We ran r2SCAN molecular dynamics on one impact of a neutral 6.8 eV Xe atom on clean Pt(111) surface (target at 0 K, bombarded at 30° to the normal, line of incidence 0.68 and 1.95 Å from two Pt atoms in the top surface plane, depth zero at the highest host atom, negative on the vacuum side) (remark: one trajectory, not a mean) and found that its distance from the projectile to its nearest atom (at 1.3 fs) is 4.44 Å, its distance from the projectile to its nearest atom (at 24 fs) is 3.93 Å, its distance from the projectile to its nearest atom (at 44.4 fs) is 3.38 Å, its distance from the projectile to its nearest atom (at 65 fs) is 2.75 Å, its distance from the projectile to its nearest atom (at 87.3 fs) is 2.18 Å and its distance from the projectile to its nearest atom (at 98 fs) is 2.08 Å. When Si-site Cl at the coherently matched interface of TiSi2(001) (C54 structure) with SiO2(0001) (α-quartz, O termination) (most stable site, one solute atom per 0.59 nm², matched at 1:1 surface cells, rotated by 0.1°, SiO2 strained by -2.9% and -3.4%, with a the shortest axis and c the longest) is calculated with DFT (r2SCAN) (remark: an idealized interface, with no sites tried inside the SiO2), the shortest Cl-Ti distance from the solute is 2.62 Å, the shortest Cl-Si distance from the solute is 2.95 Å, the shortest Cl-O distance from the solute is 3.11 Å, the Bader charge of the Cl solute is -0.73 e and the Voronoi volume of the Cl solute is 20.5 Å³. When gaseous CH3C(OH)CHCO is calculated with ωB97M-V//ωB97X-D3(BJ) (remark: not checked against measurements), the adiabatic ionization energy is 6.17 eV. When interstitial Rh in silicon-I (charge 0, spin 1/2, about C2v symmetry, nucleus: Si with 4 Si at 2.32 to 2.40 Å and 1 Rh at 2.41 Å, 2.41 Å from the atom with the most spin, mean of 2 alike) is calculated with DD-PBE0 on HSE06 geometries (remark: sensitive to the k-mesh; the isotropic part lacks core polarization), the isotropic ²⁹Si hyperfine coupling a is -6.52 MHz and the axial ²⁹Si hyperfine coupling b (A∥ = a + 2b) is -8.80 MHz. When the aqueous cleavage of the Si-H bond of Si-H at a corner of a ten-atom cage cut from silicon and capped with H, as on a (111) face (a cluster model of silicon) by F⁻ (plus 3 explicit H2O, etchant conc. 1 M, proceeding associatively) is calculated with r2SCAN-D4/SMD//B3LYP-D4 (remark: this method missed its lab check), the Gibbs energy of the reactant complex relative to the separated reactants (25 °C) is 31.0 kJ/mol, the Gibbs energy of the first transition state relative to the separated reactants (Si-F forms, 25 °C) is 57.7 kJ/mol, the Gibbs energy of the first intermediate relative to the separated reactants (adduct, 25 °C) is 52.8 kJ/mol, the Gibbs energy of the second transition state relative to the separated reactants (Si-H breaks, 25 °C) is 127.1 kJ/mol, the Gibbs energy of the second intermediate relative to the separated reactants (with the bond broken and a new group on the center, 25 °C) is 130.1 kJ/mol and the Gibbs energy of the third transition state relative to the separated reactants (2 H transfers, 25 °C) is 126.8 kJ/mol. We ran ωB97M(2)//PBE0-D3(BJ) on the gas-phase reaction Ru(C5Me5)2 → Ru(C5Me5) + C5Me5 (remark: not checked against measurements; far from the other functionals) and found that its bond dissociation enthalpy at 298 K is 645.6 kJ/mol. We ran rev-vdW-DF2 on the reaction Ni(Me-amd)* → Ni* + Me-amd* on Al/Ni-terminated NiAl(110) precovered with 4.3 CN per nm² (0.94 nm² cell, Me-amd: N,N'-dimethylacetamidinate) (remark: this method puts whole depositions too far uphill; the surface itself rearranges; the layer rearranges into a higher form than its reference, and a lower one may exist; the search may have missed a lower arrangement of the layer) and found that its reaction energy (each species adsorbed separately) is -0.51 eV. When the recoil ejection of O from the surface of bare rutile GeO2(110) (primary knock-on atom O in the topmost position, 2 O–Ge bonds to the slab, directed along the normal toward vacuum, 1.07 nm² cell, 0 K) is calculated with DFT (r2SCAN), the mean length of its O-Ge bonds to the surface (before the kick) is 1.80 Å, the Bader charge of the kicked O (before the kick) is -1.13 e and the mean Bader charge of the Ge bonded to it (before the kick) is 2.37 e. When the aqueous cleavage of the Si-O bond of Si(OSiH3)2(SiH3)-OSiH3 (a cluster model of silicon's native oxide) by OH⁻ (plus 3 explicit H2O, etchant conc. 1 M, proceeding associatively) is calculated with LC-ωPBE-D3(BJ)/SMD//B3LYP-D4 (remark: this method missed its lab check), the Gibbs energy barrier at 25 °C (largest rise from the reactants or any minimum reached first) is 51.0 kJ/mol and the log10 of the Eyring rate per bond in s⁻¹ (25 °C, 1 mol/L of etchant) is 3.9. We ran r2SCAN + transition-state theory with r2SCAN vibrations on Al8Mo3 (C2/m, No. 12) (Al-rich by 0.2 at.%, β = 101°) (remark: this method missed its lab check on diffusion in compounds; a lower path may exist) and found that its Arrhenius activation energy at 300 °C of the net-transport (not tracer) diffusivity of Al (along c) is 3.87 eV, its log10 of the net-transport (not tracer) diffusivity of Al in cm²/s at 100 °C (along c) is -53.2, its log10 of the net-transport (not tracer) diffusivity of Al in cm²/s at 300 °C (along c) is -34.9, its log10 of the net-transport (not tracer) diffusivity of Al in cm²/s at 400 °C (along c) is -29.9, its prefactor of the net-transport (not tracer) diffusivity of Al (along c) is 0.1 cm²/s and its activation volume of the net-transport (not tracer) diffusivity of Al (along c) is 0.80 atomic volumes. When the reaction O-H* + Ru(EtCp)2 → O-Ru(EtCp)* + EtCpH (Ru(EtCp)2 = bis(ethylcyclopentadienyl)ruthenium) at a full inhibitor layer of butylphosphonic acid (bound by BuPO3H2 + OH* → PC4H10O3* + H2O; 3.3 per nm²), less one molecule per cell, on a-HfO2 with a surface OH coverage of 6.7 per nm² (1.19 nm² surface unit cell) is calculated with optB88-vdW//r2SCAN+rVV10 (remark: not checked against measurements; an unconfirmed saddle; one patch of a glass that a learned potential made), the transition-state energy (relative to the separated reactants) is 0.30 eV, the activation barrier (from the adsorbed state) is 1.84 eV and the shift of the transition-state energy by the inhibitor (inhibited less uninhibited surface, each at its best site) is -0.11 eV. When an O atom (bonded to 3 Ga at 1.84 to 1.97 Å) in amorphous InGaZnO4 of low density (5.53 g/cm³) (defect-free, quenched sample 3) is calculated with HSE06 on r2SCAN geometries (remark: such values missed their lab check; a learned potential made the glass), the quadrupole coupling C_Q of ¹⁷O is 4.57 MHz.